Compound & Symmetry & System & Functional & Atomic volume [Å^3/atom] \\
\hline
strontium hafnium oxide & Amm2, #38 & at 10 GPa & PET-OMAD-S (machine-learned potential) & 13 \\
TaTi3C4 & Pm-3m, #221 & - & PBEsol & 10 \\
Co2PdSi6 & P-3m1, #164 & - & PBEsol & 14 \\
Y3Sc2AlN6 & P3m1, #156 & - & PBEsol & 12 \\